Computed values

C28H30O2S2 (P-1), at 1 GPa by HSE06+D3(BJ) -> calculated smallest direct gap 1.464 eV
MgCoZn4O6 (P3) by SevenNet-l3i5 (machine-learned potential) (remark: without LO-TO splitting) -> highest-frequency Γ mode without LO–TO splitting 502 cm-1